Calculated properties

| compound | symmetry | case | method | remark | energy of formation [eV per atom] |
|---|---|---|---|---|---|
| IrNTe | P2₁/c | - | vdW-DF2 | doubtful: it includes the strain energy of another functional's geometry | 0.55 |
| FePdCo₄ | Cm | - | HSE06 | doubtful: it includes the strain energy of another functional's geometry | -0.10 |
| BiCu₂ | P6₃/mmc | - | PET-OMAD-S (machine-learned potential) | - | 0.33 |
| kesterite Cu₂CdGeSe₄ | I-4 | - | SCAN | - | -0.36 |
| In4GaP4Sb | R3m | - | r2SCAN | - | -0.30 |
| TaSnS4 | P-6m2 | - | r2SCAN+D3(BJ) | - | -0.72 |
| FeSb₂O₆ | P-31c | - | r2SCAN | - | -1.52 |
| PdPt₂Ni₂Ru | P4/mmm | - | SCAN+rVV10 | doubtful: it includes the strain energy of another functional's geometry | -0.06 |
| MgZrO₃ (magnesium zirconate) | P4mm | - | rev-vdW-DF2 | - | -2.99 |
| In₂ZnGeO₆ | P-6m2 | - | PBEsol | - | -1.52 |
| CuPd₆Nb | Amm2 | - | r2SCAN | - | -0.30 |
| SnGe2Se3 | P21/m | - | rev-vdW-DF2 | - | -0.29 |
| CuScOSe | R-3m | - | SevenNet-0 (machine-learned potential) | - | -1.83 |
| In3B2SbAs4 | Imm2 | - | LDA | doubtful: it includes the strain energy of another functional's geometry | 0.18 |
| GaZr₃C | Pm-3m | - | PBEsol | - | -0.60 |
| Hf2MoCo6Al3 | P4/mmm | - | mBEEF | doubtful: it includes the strain energy of another functional's geometry | -0.48 |
| GaCo₂AgTe₄ | I-42m | - | r2SCAN | not the ground state; doubtful | 0.02 |
| CuCaAlSe3 | Cm | - | LDA | doubtful: it includes the strain energy of another functional's geometry | -0.93 |
| Al₂Cu₂NiPtNb₂ | P-4m2 | - | PBEsol | - | -0.36 |
| Al₂Li₃La | P6/mmm | - | vdW-DF-cx | - | -0.09 |
| ReMoSe₄ | P-6m2 | - | mBEEF | doubtful: it includes the strain energy of another functional's geometry | -0.24 |
| Ir5InAl4 | P4/mmm | - | r2SCAN | - | -0.87 |
| Zn2SnGeP4 | C2 | C2 order | HSE06 | - | -0.25 |
| Ru₇Si₂O₁₂ | C2/c | - | HSE06 | doubtful: a missing or small moment may come from starting with too little spin, or none | -1.03 |
| SnZrPb₂O₆ | Pmm2 | - | HSE06 | doubtful: it includes the strain energy of another functional's geometry | -1.96 |
| SnGe3Si6 | R3m | - | AM05 | doubtful: it includes the strain energy of another functional's geometry | 0.06 |
| MoV₄Ta | Cmmm | - | PET-OMat-S (machine-learned potential) | - | -0.03 |
| CrCo5Cu2 | I4/mmm | - | AM05 | doubtful: it includes the strain energy of another functional's geometry | 0.15 |
| TiCuAg | P6/mmm | - | PBEsol | - | 0.02 |
| Mg₂AsN₃ | Cmc2₁ | - | PBEsol | doubtful: two programs disagree under PBEsol | -0.56 |
| BiIn₂Cu₂Co₂Sb | P1 | P1 order with 67% unlike pairs | HSE06 | doubtful: it includes the strain energy of another functional's geometry | 0.24 |
| Zn₃Ni₆V₂Ta | Cmmm | - | PET-OMat-S (machine-learned potential) | - | -0.24 |